Calculated properties

the Ti2Ir2PtZn(001) surface (C2/m) was studied in PBEsol, where its work function equals 4.8 eV.

Within r²SCAN, the (001) surface of Sc7Pd40AlSn8 (I4/mmm) is found to have a work function of 4.7 eV.

The (011) surface of Sr3Be2ZnSi3 (Cmcm) was studied in r²SCAN, where its work function equals 3.3 eV.

Within r²SCAN, the CuBe2(100) surface (Fd-3m) is found to have a work function of 4.8 eV.

Within PBEsol, the hR24-WB3(11-23) surface is found to have a work function of 5.0 eV.

The (001) surface of Ti2CN (P4/nmm) was studied in r²SCAN, where its work function equals 2.9 eV.

the TiRu4Si5(113) surface (P4/mmm) was studied in r²SCAN, where its work function equals 4.7 eV.

Within r²SCAN, the FeRuRhGe(110) surface (F-43m) is found to have a work function of 4.7 eV.